{"compound": "strontium calcium magnesium hydride (SrCaMgH6)", "space_group": "P3m1", "system": "1/1 SL", "method": "PET-OMat-S (machine-learned potential)", "Θ_D (elastic) [K]": 523.1}